wurtzite OZn (space group P6₃mc), Al interstitial, charge state +3, free-carrier scattering neglected, defect concentration 1 × 10²⁰ cm⁻³; r2SCAN + T-matrix and Boltzmann transport (remark: this method missed its lab check on dopants that give free carriers; the defect's scattering is probably a little low; the longest shear waves are probably too slow; rough, as an atom is too loosely held to be harmonic; its structure depends on the supercell's size); mean phonon-defect scattering rate τ⁻¹ at a frequency of 0.5 THz 0.31 ns⁻¹; mean phonon-defect scattering rate τ⁻¹ at a frequency of 1 THz 7.1 ns⁻¹
GaInO₄Zn (space group R3m), Al substitutional on Ga, ordered approximant, 1×10²⁶ neutral defects/m³; HSE06 (partly with r2SCAN force constants) + T-matrix and Boltzmann transport (remark: the same calculation in r2SCAN missed its lab check; the real, disordered material conducts heat much less well); mean phonon-defect scattering rate τ⁻¹ at a frequency of 1.5 THz 0.24 ns⁻¹